Computed values

| crystal | symmetry | case | functional | ħω_p (Drude) [eV] |
|---|---|---|---|---|
| hexagonal C₂ScW | #194 | wavelength: 633, thickness: 10 | r2SCAN, from the optical spectrum | 4.26 |